Calculated properties

- zirconium nickel silicide ZrNiSi [Pnma]: PBEsol formation energy -0.98 eV per atom
- Cr-Fe compound Cr3Fe5 [Cmmm]: MEAM (force field) volume 11.9 Å³ per atom
- SrLa2HfO6 [R-3]: PBEsol volume 15.6 Å³ per atom
- Mn-Pd-Ni compound Mn4Pd3Ni [I4/mmm]: rVV10 volume 14.7 Å³ per atom